DFT results

DFT (PBE) run on SnPd₂Li [Fm3̄m, No. 225] finished: lowest Γ-point phonon frequency excluding acoustic modes (imaginary reported as negative) = 110.5 cm^-1
GFN1-xTB (tight binding) run on CuPt-ordered Ga₀.₅Al₀.₅As finished: lowest Γ-point phonon frequency excluding acoustic modes (imaginary reported as negative) = 43.96 cm^-1
r²SCAN+SOC run on hexagonal CdTe finished: lowest Γ-point phonon frequency excluding acoustic modes (imaginary reported as negative) = 28.22 cm^-1
DFT (PBE) run on Zn₃Mg₂Se₂Te₃ [R3m, No. 160] finished: lowest Γ-point phonon frequency excluding acoustic modes (imaginary reported as negative) = 30.30 cm^-1
MACE-MPA-0 (machine-learned potential) run on AgNdO2 [I41/amd] finished: lowest Γ-point phonon frequency excluding acoustic modes (imaginary reported as negative) = -33.66 cm^-1
DFT (PBE) run on Pb₂RbPBr₂ [P6̄m2, No. 187] finished: lowest Γ-point phonon frequency excluding acoustic modes (imaginary reported as negative) = 31.34 cm^-1
MACE-MPA-0+D3(BJ) (machine-learned potential) run on B₃P₂As [I4̄m2, No. 119] finished: lowest Γ-point phonon frequency excluding acoustic modes (imaginary reported as negative) = 192.9 cm^-1
MACE-MPA-0 (machine-learned potential) run on In₂Zn₃Ni₃ [Pmm2, No. 25] finished: lowest Γ-point phonon frequency excluding acoustic modes (imaginary reported as negative) = 70.32 cm^-1
AM05 run on SrMgS2 [P4/mmm] finished: lowest Γ-point phonon frequency excluding acoustic modes (imaginary reported as negative) = -93.56 cm^-1
DFT (PBEsol) run on fluorite-type CoSi₂ finished: lowest Γ-point phonon frequency excluding acoustic modes (imaginary reported as negative) = 340.6 cm^-1
GFN1-xTB (tight binding) run on ordered GaP₀.₂As₀.₈ [Cm, No. 8] finished: lowest Γ-point phonon frequency excluding acoustic modes (imaginary reported as negative) = 57.88 cm^-1
PET-OMat-S (machine-learned potential) run on Ga₄NbHf [Pmmm, No. 47] finished: lowest Γ-point phonon frequency excluding acoustic modes (imaginary reported as negative) = 38.04 cm^-1